According to r²SCAN+SOC, valence-band holes in As2 Be1 K4 (R-3m) (remark: The undoped crystal's own electrons and holes change the coefficient by 10 μV/K or more up to 10¹⁸ per cm³ at 900 K, and the second set's often at heavier doping and lower temperature too. Those values hang on the gap, and on giving electrons and holes the same relaxation time. r2SCAN usually makes a gap too narrow. HSE06 gives these bands a gap of 1.55 eV; The holes are so heavy that they may hop rather than move in bands, which the calculation assumes) has a Seebeck coefficient at 600 K (doping 1e+18 per cm³) of 811 μV/K, a Seebeck coefficient at 600 K (doping 1e+19 per cm³) of 613 μV/K, a Seebeck coefficient at 600 K (doping 1e+20 per cm³) of 414 μV/K and a Seebeck coefficient at 600 K (doping 1e+21 per cm³) of 212 μV/K.

According to r²SCAN, Na3SbO3 (I-43m) has a strongest Raman line of 672 cm-1, a strongest Raman line percent of area of 27, a strongest Raman line efficiency of 120 ×10⁻⁹ per cm per sr, a total Raman efficiency of 420 ×10⁻⁹ per cm per sr and a mean electronic permittivity of 3.23.